We ran r²SCAN+rVV10 on the reaction Si-O + HBr → Si-Br + H-O of one molecule with one Si-O bond in amorphous SiOCN with 11% H (modelled as Si40O40N18C10H14) (at one 1.62 Å bond picked as typical, with the attacked Si bonded to 3 O and 1 N, and the leaving O to 2 Si at an angle of 120° to the bond) (remark: the glass is a bond-switching model; the highest of 2 saddles; the attacked bond doesn't fully break; the search may have missed a lower form) and found that its zero-point energy (ZPE) contribution to the transition state energy, referenced to the isolated molecule and the empty glass is 0.03 eV.
We ran r²SCAN ΔSCF on r²SCAN+rVV10 geometries on a surface As atom (bonded to 2 Ga and In, and to C of the adsorbate; 0.4 Å below the adsorbate-free surface's top heavy atom) beside intact adsorbed hexafluoroacetylacetone (enol) on bare, unpassivated (110) In0.5Ga0.5As (coverage 0.69 per nm²) (remark: its lab check passed, but had no case like this; the alloy is an ordered stand-in; its calibration, in a metal, may not carry over) and found that its As 3d5/2 binding energy (referenced to the vacuum level of the adsorbate-free surface, calibrated to one measured line) is 46.19 eV.